the sublimation Zn2(C9H18NO)2(Et)2(s) → Zn2(C9H18NO)2(Et)2(g) (C9H18NO has SMILES CC1(C)CCCC(C)(C)N1[O-]), molecular crystal, space group P-1, 1 formula unit per primitive cell, an ordered model of a disordered crystal by rev-vdW-DF2 (remark: this method missed its lab check on differences between like compounds; this functional's sublimation energies depend on the pseudopotentials) → magnitude of the static lattice energy (vibrations neglected) 148.0 kJ/mol, ΔH_sub(298 K) 144.8 kJ/mol, negative of the intermolecular contribution to the lattice energy (−U_inter) 152.4 kJ/mol, single-molecule energy change on optimisation in vacuo from the solid-state geometry -4.4 kJ/mol
solid Al(CNtBu)(tBu)3, molecular crystal, space group P21/c, 8 formula units per primitive cell by PBE0-D4//rev-vdW-DF2 (remark: the same calculation in rev-vdW-DF2 missed its lab check on differences between like compounds) → magnitude of the static lattice energy (vibrations neglected) 96.8 kJ/mol, enthalpy of sublimation at 298 K, estimated as the static sublimation energy minus 2RT 91.8 kJ/mol, D4 term of the sublimation energy excluding zero-point and thermal effects 100.3 kJ/mol
solid Cr(C5H7O3)3 (C5H7O3 has SMILES COC(=O)C=C(C)[O-]), molecular crystal, space group P-1, 2 formula units per primitive cell, hypothetical packing copied from the Al analogue by PBE0-D4//rev-vdW-DF2 (remark: the same calculation in rev-vdW-DF2 missed its lab check on differences between like compounds) → magnitude of the static lattice energy (vibrations neglected) 131.3 kJ/mol, ΔH_sub(298 K) 126.3 kJ/mol, D4 term of the sublimation energy excluding zero-point and thermal effects 133.0 kJ/mol
solid Ta(C5H15N2Si)2(NHtBu)(NtBu) (C5H15N2Si has SMILES CN(C)[N-][Si](C)(C)C), molecular crystal, space group P21/c, 4 formula units per primitive cell, hypothetical packing copied from the Nb analogue, an ordered model of a disordered crystal by rev-vdW-DF2 (remark: this method missed its lab check on differences between like compounds; this functional's sublimation energies depend on the pseudopotentials) → magnitude of the static lattice energy (vibrations neglected) 133.9 kJ/mol, enthalpy of sublimation at 298 K, estimated as the static sublimation energy minus 2RT 128.9 kJ/mol, negative of the intermolecular contribution to the lattice energy (−U_inter) 140.5 kJ/mol, single-molecule energy change on optimisation in vacuo from the solid-state geometry -6.6 kJ/mol
solid Al(C5H15N2Si)3 (C5H15N2Si has SMILES CN(C)[N-][Si](C)(C)C), molecular crystal, space group P-1, 4 formula units per primitive cell, hypothetical packing copied from the In analogue by r2SCAN+rVV10//rev-vdW-DF2 (remark: the same calculation in rev-vdW-DF2 missed its lab check on differences between like compounds) → magnitude of the static lattice energy (vibrations neglected) 132.8 kJ/mol, enthalpy of sublimation at 298 K, estimated as the static sublimation energy minus 2RT 127.8 kJ/mol
solid Zr(C5H9N2)4 (C5H9N2 has SMILES CC(=N)C=C(C)[NH-]), molecular crystal, space group P21/c, 8 formula units per primitive cell by r2SCAN+rVV10//rev-vdW-DF2 (remark: the same calculation in rev-vdW-DF2 missed its lab check on differences between like compounds) → magnitude of the static lattice energy (vibrations neglected) 179.6 kJ/mol, enthalpy of sublimation at 298 K, estimated as the static sublimation energy minus 2RT 174.6 kJ/mol
solid Pb(C12H28NP2Se2)2 (C12H28NP2Se2 has SMILES CC(C)P(=[Se])(N=P([Se-])(C(C)C)C(C)C)C(C)C), molecular crystal, space group C2/c, 4 formula units per primitive cell by r2SCAN-D4//rev-vdW-DF2 (remark: the same calculation in rev-vdW-DF2 missed its lab check on differences between like compounds) → magnitude of the static lattice energy (vibrations neglected) 202.6 kJ/mol, enthalpy of sublimation at 298 K, estimated as the static sublimation energy minus 2RT 197.6 kJ/mol, D4 term of the sublimation energy excluding zero-point and thermal effects 134.8 kJ/mol
solid Lu(hmds)(C5Me5)2, molecular crystal, space group P-3, 6 formula units per primitive cell, hypothetical packing copied from the La analogue by r2SCAN+rVV10//rev-vdW-DF2 (remark: the same calculation in rev-vdW-DF2 missed its lab check on differences between like compounds) → magnitude of the static lattice energy (vibrations neglected) 151.3 kJ/mol, enthalpy of sublimation at 298 K, estimated as the static sublimation energy minus 2RT 146.4 kJ/mol